First-principles data

Formula & Space group & System & Theory & Remark & Result \\
\hline
LiSe₂Sm & P-3m1, trigonal & - & r2SCAN+rVV10 & 4f moments left out & net spin moment 0.00 μB per atom \\
AgI₂Na & I4₁/amd, tetragonal & - & r2SCAN & - & computed E_gap 2.44 eV \\
CmNi2GeP & I4mm & - & r2SCAN & - & maximum local magnetic moment 6.84 μ_B; Js 0.00 T; magnitude of the spin polarization at the Fermi level 0.0 %; energetic preference for ferromagnetism over the lowest-lying alternative ordering -18 meV per magnetic atom \\
ordered Tm₃In₀.₅Al₀.₅ & Fm-3m, cubic & - & r2SCAN & - & volume 26.2 A^3/atom \\
AgCdF5 & C2/c & no spin & r2SCAN & - & volume 16.1 A^3/atom \\
F₆SnTl₂ & P-3m1, trigonal & - & PBE & - & volume 18.4 A^3/atom \\
PS₄Tl₃ & I-43m, cubic & - & r2SCAN & - & heat of formation -0.47 eV/atom \\
AcRuO3 & Pm-3m & - & r2SCAN & - & heat of formation -2.30 eV/atom \\